Computed values

Task: estimate the rev-vdW-DF2 result for SiHF₂* dissociation to SiHF* + F* at the (111) surface of molybdenum.
Answer: F-Si distance in the transition state (breaking bond) 2.37 Å, magnitude of the transition state's imaginary frequency (rigid slab) 156 cm-1, net Bader charge on the adsorbate in the transition state -1.07 e and zero-point correction to the forward barrier -0.04 eV